We ran r2SCAN+rVV10 on aniline adsorbed on bare RuO2(110) (molecular adsorption, coverage 0.85 nm⁻²) (remark: the slab's magnetism is unchecked; the slab's magnetism is probably much exaggerated) and found that its length of the shortest adsorbate-to-surface C-Ru bond is 2.62 Å, its length of the shortest adsorbate-to-surface N-Ru bond is 2.20 Å, its min. d(H···O), H-bond with the adsorbed molecule's N-H as the donor is 2.06 Å, its maximum adsorption-induced C–N bond length change is 0.040 Å, its maximum adsorption-induced N–H bond length change is 0.021 Å and its maximum adsorption-induced C–C bond length change is 0.014 Å.
We ran ωB97X-D3(BJ) on gaseous Mn(MeCp)(CO)3⁻ (doublet, anion of: tricarbonyl(methylcyclopentadienyl)manganese) (remark: a structure keeps a stray imaginary mode; the ion is at best metastable) and found that its minimum Mn–C distance between central atom and ligand is 1.776 Å, its longest centre–ligand distance r_max(Mn–C) is 2.644 Å, its smallest angle between two Mn–C bonds at the same Mn atom is 90 deg, its maximum C-Mn-C angle is 98 deg, its smallest C-Mn-MeCp angle is 115 degrees and its largest C-Mn-MeCp angle is 127 degrees.
When the reaction chd* → cyclo[CH2CHCHCHCHCH]* + H* on Mo/N-terminated β-Mo2N(001) (chd: 1,3-cyclohexadiene) is calculated with harmonic transition-state theory on rev-vdW-DF2 (remark: this method missed its lab check on barriers), the log10 k_fwd (s⁻¹) at 200 °C is 7.9, the log10 k_fwd (s⁻¹) at 300 °C is 8.8, the log10 k_fwd (s⁻¹) at 400 °C is 9.5, the log10 of the reverse rate constant in s⁻¹ at 300 °C, per site at unit coverages is 4.9 and the reactive sticking coefficient at 300 °C (log10) is 0.0.
We ran rev-vdW-DF2 on HN(CH3)2* → N(CH3)2* + H* on Al/Ni-terminated NiAl(110) (remark: not checked against measurements) and found that its ΔrE for separately adsorbed species is 0.38 eV.
We ran PBEsol (partly with r2SCAN force constants) + T-matrix and Boltzmann transport on Ni on Zn's site in wurtzite ZnO (P63mc) (charge +1, 3 unpaired electrons, no free-carrier scattering, 1e20 defects/cm³) (remark: the same calculation in r2SCAN missed its lab check on dopants that give free carriers; the defect's scattering is probably a little low; leaves out scattering by the defect's spin or reorientation; the longest shear waves are probably too slow) and found that its average inverse phonon lifetime due to defects at 0.5 THz is 0.0061 ns⁻¹ and its average inverse phonon lifetime due to defects at 1 THz is 0.081 ns⁻¹.
When the Ru adatom on Al-terminated CsCl-type RuAl(100) (ideal cut, lowest-energy termination) is calculated with DFT-r2SCAN (remark: not checked against measurements; uses lower magnetic states in which it wasn't relaxed), the Vineyard effective frequency is 1.5 THz and the magnitude of the imaginary frequency at the transition state is 2.7 THz.
When the reaction Ru(dmbd)(CO)3(g) + 15/2 O2(g) → Ru(s) + 9 CO2(g) + 5 H2(g) (dmbd: 2,3-dimethylbutadiene) is calculated with RPBE//rev-vdW-DF2 (remark: this method missed its lab check, putting depositions too far uphill), the reaction energy without zero-point or thermal corrections is -29.44 eV, the reaction free energy at 200 °C with each gas at 1 bar is -32.92 eV, the reaction free energy at 300 °C with each gas at 1 bar is -33.50 eV and the reaction free energy at 400 °C with each gas at 1 bar is -34.09 eV.
We ran PBEsol ΔSCF on r2SCAN+rVV10 geometries on a surface Ga atom (bonded to 3 As, and to O of the adsorbate; 0.5 Å below the adsorbate-free surface's top heavy atom) beside intact adsorbed EtOH on bare GaAs(110) surface (coverage = 0.74/nm2) (remark: its lab check passed, but had no case like this) and found that its gallium 2p3/2 core-electron binding energy shift (ΔCEBE) from the same level in the substrate is 0.16 eV.
We ran r2SCAN+rVV10 on the short-circuited Pt(110)/Pca2_1-Hf0.5Zr0.5O2(001)/Pt(110) heterostructure (8 cation planes thick, ordered alloy, fcc Pt strained to fit the film, abrupt single-domain model, polarization counted from cubic fluorite, polarized from bottom to top, with one O moved from the film's outermost layer into the electrode at the top interface, one per 79 Å², neutral cell, planes counted from the interface that the polarization points away from) (remark: not checked against measurements; the electrode is strained by up to 5.7%; an electrode reconstructed; the defect is spread over several sites) and found that its local density of states at the Fermi energy in cation plane 7 is 0.0027 per eV per cation and its local density of states at the Fermi energy in cation plane 8 is 0.040 per eV per cation.
When the short-circuited Mo(110)/Pca2_1-Hf0.5Zr0.5O2(001)/Mo(110) heterostructure (8 cation planes thick, ordered alloy, bcc Mo strained to fit the film, single domain, polarization counted from cubic fluorite, with Si in place of all the outermost cations at its top interface, polarized away from the top interface) is calculated with r2SCAN+rVV10 (remark: not checked against measurements), the change in conduction band offset at the top electrode relative to the stoichiometric interface is -0.13 eV.
We ran DD-PBE0 on Cl interstitial in amorphous In-Ga-O (In:Ga = 2:1) (EF = E_CBM, with respect to ½Cl2, site geometry at charge -1: chloride ion, d(Cl–In) = 2.44 and 2.74 Å) (remark: a learned potential made the glass; not checked against measurements; one site in one model; includes a lasting rearrangement of the glass) and found that its E_form, charge state -1 is -1.12 eV.
We ran RPBE ΔSCF on r2SCAN+rVV10 geometries on a Cl atom (bonded to Si and Co of the surface) of adsorbed atomic Cl on bare CoSi2(111), ending in a Si-Co-Si trilayer (coverage 0.91 per nm²) (remark: not checked against measurements) and found that its Cl 2p3/2 XPS chemical shift referenced to Cl bonded to H in the free HCl molecule after addition of the adsorbate-free surface's work function is -3.52 eV.
We ran B2GP-PLYP-D3(BJ)//ωB97X-D3(BJ) on gaseous ZnEtBr (name: bromo(ethyl)zinc) and found that its first vertical ionization energy is 9.96 eV.
We ran DFT-r2SCAN on calcium-doped ZnO, rocksalt phase, doping level 4.17% of cation sites (σ = 0, single SQS configuration, Zn46Ca2O48) (remark: not checked against measurements) and found that its lattice parameter a is 4.289 Å.
We ran rev-vdW-DF2 with HSE06 band edges on a phosphorus dopant on a selenium site (P_Se) in hexagonal cadmium selenide (μi = μi(pure element) for every species) (remark: not checked against measurements) and found that its defect formation energy at mid-gap is 1.95 eV and its thermodynamically stable charge state at EF = E_VBM + Eg/2 is -1 e.
When a Ga atom (neighbours O at 1.84, 1.91, 1.91 and 1.92 Å; nearest metal In at 3.06 Å; 4.52 Å from the defect) at an O vacancy (charge +1; the missing O was bonded to 1 In, 1 Ga and 1 Zn; nearest metals In at 1.9 Å, Zn at 2.0 Å, Ga at 2.7 Å, Zn at 3.4 Å and Ga at 3.5 Å) in In-Ga-Zn oxide (amorphous, 1:2:1 metal atomic ratio) is calculated with LAK on r2SCAN geometries (remark: not checked against measurements; a learned potential made the glass; it may ionize in a larger cell; the isotropic part lacks core polarization; this form is never the stable one in HSE06), the Ga-69 isotropic HFCC is 68.1 MHz, the smallest-magnitude principal value of the ⁶⁹Ga hyperfine tensor is 66.9 MHz, the ⁶⁹Ga hyperfine principal value (intermediate in magnitude) is 67.2 MHz and the principal value of A(⁶⁹Ga) with the largest magnitude is 70.2 MHz.
When the reaction Zn-O + H2O → Zn-OH + H-O of one molecule with one Zn-O bond in InGaZnO4 glass (for one 1.97 Å Zn–O bond chosen for a low-energy transition state, attacked Zn bonded to 4 O, leaving O bonded to 2 Zn and 2 In at 84°, 113° and 166° to that bond) is calculated with PBE0-D3(BJ) on r2SCAN+rVV10 geometries (remark: a learned potential made the glass), the calculated band gap Eg at Γ of the pristine host (no molecule present) is 3.34 eV and the calculated Eg (supercell, Γ, pre-reaction complex) is 3.28 eV.
We ran PBE0-D3(BJ) on gaseous ZrI(OMe)3 and found that its dipole moment is 4.23 D, its E(HOMO) is -7.09 eV, its calculated ΔE_HOMO-LUMO is 6.59 eV, its E_ZPVE is 328.4 kJ mol⁻¹, its S°(298 K) is 507 J/(mol K) and its harmonic ν̃ of the most intense IR band is 1207 1/cm.
We ran RPBE-D3//r2SCAN+rVV10 on the CH4 adsorbate on an a-Si2N2O slab (areal densities in nm⁻²: NH2 = 1.7, OH = 3.4, NH = 3.4) (molecular adsorption, coverage 0.85 nm⁻²) (remark: not checked against measurements; one small patch, and a learned potential made the glass; the surface is metastable, as it has a lower form) and found that its Ead (negative values indicate attraction to the surface) is -0.23 eV.
We ran harmonic transition-state theory on RPBE//rev-vdW-DF2 on the loss of one H atom from adsorbed Mo(CH2CHCH2) to the Mo(321) surface, leaving Mo(CH2CCH2)* and H* and found that its log10 k_fwd (s⁻¹) at 200 °C is 3.7, its log10 k_fwd (s⁻¹) at 300 °C is 5.4, its log10 k_fwd (s⁻¹) at 400 °C is 6.5 and its log10 of the reverse rate constant in s⁻¹ at 300 °C, per site at unit coverages is 3.8.
When C at the Ir(111)/Ti(0001) coincidence interface (1.02 nm² of interface per solute atom, supercell with 16:13 surface cells, rotation angle 13.9°, in-plane strains in Ti of 2.7% and 2.7%) is calculated with RPBE (remark: the same calculation in r2SCAN missed its lab check; an idealized interface, with no sites tried inside the Ti; the interface's composition is only metastable; a lower structure may exist; the conductor would break within itself first), the change in ideal work of separation per segregant atom, Rice-Wang thermodynamic model, segregant on the Ti fracture surface (negative if embrittling) is -1.02 eV.
When the gas-phase dissociation NHtBu → (CH3)2CNH + CH3 (parent molecule: tert-butylaminyl radical) is calculated with ωB97M-V//ωB97X-D3(BJ) (remark: not checked against measurements), the bond dissociation energy at 0 K is 0.59 eV.
We ran RPBE on substitutional Ti on Si sites at the (131) twin boundary of C54-TiSi2 (one antisite atom per 0.73 nm², with a the shortest axis and c the longest) (remark: not checked against measurements) and found that its energy change on moving the solute from a substitutional site in bulk TiSi2 to the most stable segregation site is -0.91 eV.
We ran ωB97M-V//ωB97X-D3(BJ) on the gas-phase ion-pair formation e⁻ + GaHFCl → GaHCl⁺ + F⁻ + e⁻ (remark: not checked against measurements) and found that its thermodynamic threshold (T = 0 K) is 9.58 eV.